Formula & Symmetry & System & Theory & Remark & Result \\
\hline
Ni4Y3La & Cm & - & LAK & - & D(E) averaged from about 0.4 eV below to about 0.4 eV above E_F 0.736 states/eV per atom \\
AgZnAu4Cd2Ba2 & C222 & - & vdW-DF-cx & doubtful & enthalpy of mixing ΔH_mix from the I-4m2 end members BaCdAu2Ag and BaCdAu2Zn -11.43 meV atom⁻¹ \\
KCsH2I4 & I422 & with the lattice vectors of CsRbH2I4 & PBEsol & - & softest optical mode frequency at q = 0 (negative if unstable) 16.67 1/cm; ⟨ε_∞⟩ 3.405; long-wavelength index of refraction (isotropic average) 1.845; n_e − n_o -0.271 \\
CrTi2 & Cmcm & -2.4% uniaxial deformation along [010] & r2SCAN & - & unit-cell parameter a 3.092 Å; b-axis lattice constant 12.52 Å; c-axis lattice parameter 4.631 Å; density 5.476 g/cm^3; mean nearest-neighbor separation 2.431 Å; smallest first-neighbour distance of titanium 2.424 Å \\